Simulation summary

At the r2SCAN meta-GGA level, Ti2InGa (P4/mmm) shows a density of states within about 0.4 eV of the Fermi level of 0.677 states/eV per atom.
At the rev-vdW-DF2 level, a neutral platinum-on-nickel antisite defect (Pt_Ni) (site 4 of 4) in Mn2PtNi9 (No. 65) (24-atom host supercell) shows a density of states within about 0.4 eV of the Fermi level of 1.335 states/eV per atom, a spin polarisation near the Fermi level of -12.64 %, a net spin moment of the cell of 22.85 μB and a largest spin moment on one atom of 3.223 μB.
At the TM level, Cd substituting for Ag in TiMo5IrAg (Pmm2) (1 in 4) shows a density of states within about 0.4 eV of the Fermi level of 0.989 states/eV per atom.
According to DFT-LDA, silver incorporated on the iridium sublattice (Ag_Ir) in Mg2Ir2Si (No. 12) (1 of 12 replaced) has a density of states within about 0.4 eV of the Fermi level of 0.390 states/eV per atom.
At the r2SCAN meta-GGA level, Fe12NiCo2Pt (Pmmm) shows a density of states within about 0.4 eV of the Fermi level of 0.519 states/eV per atom, a spin polarisation near the Fermi level of -49.62 % and a largest spin moment on one atom of 3.013 μB.
At the r2SCAN-L level, a neutral titanium-site vacancy (V_Ti) in Ba3Ti2MoO9 (No. 164) (30-atom host supercell) shows a density of states within about 0.4 eV of the Fermi level of 0.001 states/eV per atom.
At the r2SCAN+SOC level, a neutral titanium-site vacancy (V_Ti) (site 2 of 2) in TiWN2 (No. 156) (32-atom host supercell) shows a density of states within about 0.4 eV of the Fermi level of 0.480 states/eV per atom.
At the DFT-LDA level, Mg substituting for Zn in BaIrNiZn (R3m) (1 in 8) shows a density of states within about 0.4 eV of the Fermi level of 0.750 states/eV per atom.
According to SCAN, a neutral Se-on-C antisite in Hf4AlC2Se (P-6m2) (32-atom cell) has a density of states within about 0.4 eV of the Fermi level of 0.260 states/eV per atom.
According to DFT-LDA, a neutral interstitial carbon atom (C_i) in Mn2Fe3Ga3 (No. 47) (32-atom host supercell) has a density of states within about 0.4 eV of the Fermi level of 0.804 states/eV per atom, a spin polarisation near the Fermi level of -41.27 % and a largest spin moment on one atom of 2.549 μB.
According to rVV10, InSbSe4 (No. 10) has a density of states within about 0.4 eV of the Fermi level of 0.578 states/eV per atom.
According to r2SCAN+rVV10, cobalt incorporated on the palladium sublattice (Co_Pd) (6-fold site) in Pd2Ge3 (No. 62) (with 12.5% cobalt) has a density of states within about 0.4 eV of the Fermi level of 0.297 states/eV per atom.